First-principles data

compound; system; theory; remark; shortest interfacial Sc–Si bond, adsorbate Sc to surface Si [Å]; nearest-neighbour distance from adsorbate Sc to surface Sc [Å]; shortest interfacial C–Sc bond, adsorbate C to surface Sc [Å]; shortest interfacial N–Sc bond, adsorbate N to surface Sc [Å]; longest Sc-N bond length in the adsorbate [Å]; longest C-N bond length in the adsorbate [Å]
Sc(CH3NC(CH3)NCH2)(Me-amd)2 adsorbed on Sc/Si-terminated ScSi(010) (axes c < a < b); Me-amd: N,N'-dimethylacetamidinate; rev-vdW-DF2; the program warned about an electronic state; 2.87; 3.35; 2.34; 2.26; 2.41; 1.47